DFT results

compound & case & theory & remark & result \\
\hline
amorphous oxide with a metal composition of In:Ga:Zn = 2:1:2 & O atom (bonded to 1 In and 3 Zn; 2.68 Å from the defect) at interstitial H (charge -1; as a hydroxyl; nearest metals Zn at 2.3 Å, Zn at 2.4 Å, In at 2.5 Å, In at 2.7 Å and In at 3.3 Å) & LAK on r2SCAN geometries & such values missed their lab check; a learned potential made the glass; metals trap two of the electrons, and in HSE06 such forms are almost never as stable as charge +1; includes a lasting rearrangement of the glass & C_Q(¹⁷O) 3.40 MHz \\
amorphous Si$_3$N$_4$ surface with 4.3 NH$_2$ nm⁻² and 4.3 NH nm⁻² & HfCl4 adsorbed on a full inhibitor layer of dichlorodimethylsilane (bound by SiMe2Cl2 + H* → SiC2H6Cl* + HCl; 2.6 per nm²), less one molecule per cell,, simulation cell cross-section 1.16 nm² & transition-state theory on HSE06-D3(BJ)//r2SCAN+rVV10 & not checked against measurements; one patch of a glass that a learned potential made; the slab has a lower form; with estimated vibrations & E$_a$(molecular desorption, 250 °C) in the Arrhenius rate law 1.94 eV; log10 of the molecular desorption rate constant in s⁻¹ at 150 °C -4.3; log10 of the molecular desorption rate constant in s⁻¹ at 250 °C 0.2; log10 of the molecular desorption rate constant in s⁻¹ at 350 °C 3.1 \\
dissociation of cyclo[CH$_2$CH$_2$CHCHCH]* into CpH* and H* on the Co(0001) surface & - & RPBE//rev-vdW-DF2 & - & forward barrier E$_a$,fwd, referenced to the adsorbed reactant 0.41 eV \\
the gas-phase dissociation Mo(PMe3)2 → Mo(PMe3) + PMe3 & - & r2SCAN-D4//ωB97X-D3(BJ) & not checked against measurements; a ground state's spin is unsure & bond strength (BDE, 0 K) 0.72 eV \\
amorphous InGaZnO$_4$ with a low mass density of 5.53 g cm⁻³ & O atom (neighbours Ga at 1.87 Å (which has 4 O), Ga at 2.04 Å (4 O), In at 2.16 Å (4 O); 1.81 Å from the defect) at an O vacancy (charge +2; the missing O was bonded to 3 In and 1 Ga; nearest metals Ga at 2.1 Å, In at 2.3 Å, In at 2.6 Å, In at 2.6 Å and Ga at 3.3 Å) & LAK ΔSCF on r2SCAN geometries & not checked against measurements; a learned potential made the glass; includes a lasting rearrangement of the glass; without the cell's charged background, about 0.2 eV higher per unit of positive charge & ΔE$_B$(O 1s) with respect to the pristine-film O average 0.86 eV \\
baddeleyite-type hafnium dioxide & interstitial Ru ($\mathrm{Ru_{i}}$), charge -1, spin 1/2, about C1 symmetry, nucleus: Hf with 7 O at 2.11 to 2.29 Å and 1 Ru at 2.72 Å, 2.72 Å from the atom with the most spin & r2SCAN on HSE06 geometries & hardly checked against measurements for such a metal; this charge is never the stable one; the isotropic part lacks core polarization & isotropic component of the ¹⁷⁷Hf hyperfine tensor -8.47 MHz; ¹⁷⁷Hf dipolar HFC A$_{dip}$ (A∥ = A$_{iso}$ + 2A_dip) -0.57 MHz \\
gas-phase reaction Si(CH3)3(NHSi(CH3)3) + Si(OH)(CH3)(OSiH3)2 → Si(CH3)(OSiH3)2(OSi(CH3)3) + Si(CH3)3(NH2) & second reactant: a molecular model of a silanol beside a methyl; surface modeled: a low-k organosilicate & PW6B95-D3(BJ)//ωB97X-D3(BJ) & not checked against measurements & heat of reaction ΔH at 298 K -64.1 kJ/mol \\
SiO$_2$(101) (α-cristobalite, single SiOH: 4.9 nm⁻²) & C atom (in C4H10Al; bonded to 3 H and C; 2.7 Å above the adsorbate-free surface's top heavy atom) of the adsorbed product of the step O-H* + AlEt3 → O-AlEt2* + C2H6, adsorbed at an areal density of 0.61/nm² & r2SCAN on r2SCAN+rVV10 geometries & the product may have lower forms & Bader charge on C in the ground state 0.01 e; q$_{Bader}$(C) with the core hole (hole charge included) -1.07 e; Bader electrons gained by the adsorbate upon core-hole creation (overestimates the charge transfer) 0.06 \\
amorphous In-Ga-Zn oxide (In:Ga:Zn = 4:2:3) & O atom (neighbours Ga at 1.92 Å (which has 4 O), Zn at 1.94 Å (4 O), Ga at 1.98 Å (5 O), In at 2.63 Å (5 O); 3.35 Å from the defect) at an O vacancy (charge 0; the missing O was bonded to 2 In and 1 Ga; nearest metals Ga at 1.4 Å, In at 1.8 Å, In at 2.3 Å, Zn at 2.7 Å and Zn at 3.4 Å) & HSE06 on r2SCAN geometries & such values missed their lab check; a learned potential made the glass; the sign means little, as η is near 1 & C_Q(¹⁷O) -2.88 MHz; electric-field-gradient (EFG) asymmetry η 0.95 \\
H_i near the SiO$_2$/Si$_{0.75}$Ge$_{0.25}$(001) interface, Si$_{0.75}$Ge$_{0.25}$ coherently strained to Si & 2.0 Å inside a-SiO$_2$ from interface 2, coordinated by 1 O (q = +1) or 1 H (q = -1) & r²SCAN & one site in one model; shallow levels aren't counted; the defect moves or rebonds away from this site; its depth differs with its charge & stable charge state at the VBM of Si$_{0.75}$Ge$_{0.25}$ 1 e; stable charge state at the CBM of Si$_{0.75}$Ge$_{0.25}$ -1 e \\
SiGe (F-43m) with P replacing 3.7% of the Ge atoms (8.7×10²⁰ cm⁻³) & ordered alloy, periodically repeated neutral dopants, lattice constants fixed at the undoped r2SCAN values, no SOC & LAK on r2SCAN geometries & not checked against measurements; the Fermi level is uncertain & Fermi energy E$_F$ above the conduction-band minimum (CBM) 0.239 eV \\
bare Cu(111) & Si atom (bonded to 3 H and N) of intact adsorbed trisilylamine, coverage 1.14 per nm² & PBEsol ΔSCF on r2SCAN+rVV10 geometries & not checked against measurements & Si 2p3/2 binding energy shift relative to Si bonded to 3 H and N in gas-phase SiH$_3$(NSi$_2$H$_6$), with the work function of the adsorbate-free surface added -1.19 eV \\
clean NiSi(010) (Pnma setting, b the shortest axis) & Cl atom (in Cl3Si; bonded to Si; one of 2 alike) of reacted SiCl4 (split into Cl3Si (on Ni and Si) and Cl (on Si)), adsorbed at an areal density of 0.89/nm² & r2SCAN ΔSCF on r2SCAN+rVV10 geometries & its lab check passed, but had no case like this; the thin slab distorts; the surface is metastable, as it has a lower form; other products may be lower & chlorine 2p3/2 electron binding energy below the Fermi level after calibration against a single experimental peak 199.64 eV \\
silicon–chlorine bond scission in SiH$_3$-Cl on reaction with HF$_2$⁻ under aqueous conditions & associative pathway, 3 additional explicit waters, etchant concentration 1 mol/L & r2SCAN-D4/SMD//B3LYP-D4 & this method missed its lab check; no saddle was found, so a constrained structure stands in for it & ΔG‡(TS1) vs. separated reactants (Si–F formation, 25 °C) 23.5 kJ/mol; Gibbs energy of the Si–Cl cleavage transition state (TS2) at 25 °C measured from the reactants at infinite separation -3.6 kJ/mol \\
gas-phase dissociative electron attachment e⁻ + AlH2(OSiMe3) → AlH(OSiMe3)⁻ + H & - & r2SCAN-D4//ωB97X-D3(BJ) & not checked against measurements & thermochemical reaction threshold ΔE(0 K) 2.35 eV \\
gaseous WCl5(NHMe2)⁻ & triplet, anion of: pentachloro(dimethylamine)tungsten & PBE0-D3(BJ)//ωB97X-D3(BJ) & the singlet is spin-contaminated, so the true gap is probably about twice this & triplet-to-singlet electronic energy change 0.34 eV \\
tetragonal (P42/nmc) Hf$_{0.5}$Zr$_{0.5}$O$_2$ doped with 6.25 at.% Ce (cation basis) & coherent with the (001) plane of the polar phase at -3% biaxial strain, in its own most stable orientation, one SQS supercell (Hf$_{15}$Zr$_{15}$Ce$_2$O$_{64}$) & r²SCAN & not checked against measurements & smallest of the three pseudocubic lattice parameters 4.926 Å; second-longest pseudocubic lattice parameter 5.127 Å; longest pseudocubic lattice parameter 5.281 Å \\
H/Ge(100)-(2×1) at one H per dimer atom & butanethiol adsorbed, supercell area 1.28 nm², p$_{gas}$ = 10 Pa & transition-state theory on rev-vdW-DF2//r2SCAN+rVV10 & not checked against measurements & log10 θ$_{mol}$,eq (fractional, non-reactive) at 250 °C -9.7 \\
MoCl$_4$* + Zn* → MoCl$_3$* + ZnCl* on Mo(110) & - & harmonic transition-state theory on rev-vdW-DF2 & this method missed its lab check on barriers; only an estimate, as no saddle converged & log10 of the forward rate coefficient in s⁻¹ per surface site at 200 °C, for unit coverages of the reactants 4.2; log10 of the forward rate coefficient in s⁻¹ per surface site at 300 °C, for unit coverages of the reactants 5.9; log10 of the forward rate coefficient in s⁻¹ per surface site at 400 °C, for unit coverages of the reactants 7.1; log10 of the reverse rate constant in s⁻¹ at 300 °C, per site at unit coverages 13.1 \\
GdScO$_3$ crystallized in a perovskite lattice & (001) epitaxial film at a biaxial misfit strain of -3%, P21/m phase & DFT-LDA & not checked against measurements; 4f levels left out & computed VBM–CBM gap 4.29 eV \\
clean (0001) facet of Ru & reaction HfCp(NMe2)3 → Hf(C5H5)(NMe2)2* + NMe2* (HfCp(NMe2)3 = (cyclopentadienyl)tris(dimethylamido)hafnium) at a full inhibitor layer of HCOOH (bound by HCOOH → CHO2* + ½ H2; 7.6 per nm²), supercell area 1.57 nm², p$_{gas}$ = 10 Pa & transition-state theory on rev-vdW-DF2//r2SCAN+rVV10 & not checked against measurements; a structure isn't fully relaxed; from a constrained structure, not a true saddle; its electronic state is in doubt; the inhibitors move aside, over an unknown barrier; with estimated vibrations & lg(k/s⁻¹) for the reaction starting from the adsorbed state, 250 °C -41.2 \\
gas-phase reaction Hf(OMe)4 + H2O → Hf(OH)(OMe)3 + MeOH & - & transition-state theory on ωB97M(2)//PBE0-D3(BJ) & not checked against measurements; the saddle lies below the separated products; the reactants first form a complex; the barrier from the reactants' complex may be much higher & log10 of the pseudo-first-order rate constant in s⁻¹ at 100 Pa of co-reactant and 200 °C 3.6; log10 of the pseudo-first-order rate constant in s⁻¹ at 100 Pa of co-reactant and 300 °C 3.6; log10 of the pseudo-first-order rate constant in s⁻¹ at 100 Pa of co-reactant and 400 °C 3.6 \\
the gas-phase dissociative ionization e⁻ + AlMe2(SiH3) → AlMe2⁺ + SiH3 + 2 e⁻ & - & r2SCAN-D4//ωB97X-D3(BJ) & not checked against measurements & thermochemical reaction threshold ΔE(0 K) 9.06 eV \\
Cu2O(100) with 5.6 bridging OH per nm² (a model of copper's native oxide) & reaction C3H9OSi* + H* → C3H10OSi at a full inhibitor layer of (dimethylamino)trimethylsilane (bound by SiMe3(NMe2) + H* → SiC3H9* + C2H7N; 2.8 per nm²), 1.43 nm² cell & transition-state theory on HSE06-D3(BJ)//r2SCAN+rVV10 & r2SCAN+rVV10 missed its lab check on layers' densities and losses; a lower path may exist; an unconfirmed saddle; with estimated vibrations & forward Arrhenius activation energy at 250 °C 2.27 eV; log10(k$_f$/s⁻¹) at 250 °C -8.4; lg(k$_{rev}$/s⁻¹), T = 250 °C 12.2 \\
zinc telluride & interstitial W ($\mathrm{W_{i}}$) & HSE & a lower state may be missing; a charge may not be stable; this method missed its lab check & upper limit of the stable charge-state range 3 e; lowest thermodynamically stable charge state -2 e \\
amorphous Al$_2$O$_3$ surface at a coverage of 7.2 OH per nm² & C atom (bonded to 3 F and C; one of 2 alike) of intact adsorbed hexafluoroacetylacetone (enol), adsorbed at an areal density of 0.90/nm² & r2SCAN ΔSCF on r2SCAN+rVV10 geometries & not checked against measurements; one small patch, and a learned potential made the glass; the surface is metastable, as it has a lower form & initial-state part of the C 1s shift (relative to C bonded to 3 F and C in gaseous Hhfac, 1.34, 1.34, 1.34 and 1.52 Å from its heavy neighbours) -0.34 eV \\
Cl_O in amorphous In-Ga-Zn-O (In:Ga:Zn = 1:3:2) & E$_F$ = E$_{CBM}$, chemical potentials from ½Cl$_2$ and ½O$_2$, O site with bonds of 1.85 Å to Ga, 2.06 and 2.12 Å to In and 2.47 Å to Zn before substitution & DD-PBE0 & a learned potential made the glass; not checked against measurements; one site in one model; includes a lasting rearrangement of the glass & formation energy in charge state -1 2.00 eV \\
isolated H⁰–Si⁰ atom pair & lowest state found, a positive value means Si is the positive end of the dipole & scalar-relativistic r2SCAN & - & dipole moment at a separation of 0.25 Å 0.01 D; dipole moment at a separation of 0.3 Å 0.05 D; dipole moment at a separation of 0.35 Å 0.10 D; dipole moment at a separation of 0.4 Å 0.14 D; dipole moment at a separation of 0.45 Å 0.17 D; dipole moment at a separation of 0.5 Å 0.18 D \\
the gas-phase dissociative electron attachment e⁻ + AlCl3(PH3) → AlCl3⁻ + PH3 & - & r2SCAN-D4//ωB97X-D3(BJ) & not checked against measurements & thermochemical reaction threshold ΔE(0 K) -0.66 eV \\
gas-phase dissociation MgCl(NMe2) → MgCl + NMe2 & - & B2GP-PLYP-D3(BJ)//ωB97X-D3(BJ) & not checked against measurements & bond strength (BDE, 0 K) 2.82 eV \\
isolated S⁰–Sr⁰ atom pair & lowest-energy state found, zero impact parameter, as a function of c.m. collision energy & scalar-relativistic Hartree-Fock & not checked against measurements & r$_{min}$(E = 1 eV) 2.009 Å; r$_{min}$(E = 3 eV) 1.896 Å; r$_{min}$(E = 10 eV) 1.664 Å; r$_{min}$(E = 30 eV) 1.371 Å; r$_{min}$(E = 100 eV) 1.062 Å; r$_{min}$(E = 300 eV) 0.785 Å \\
unsupported w-AlN(11-20) film (P6_3mc, 8 cation layers) & zero adsorbate coverage & one-shot HSE06 on r2SCAN+rVV10 orbitals and geometries & not checked against measurements & surface energy γ (mean of both faces) 2.45 J/m2; energy difference ΔE relative to the bulk P63mc wurtzite polymorph 510.9 meV per cation \\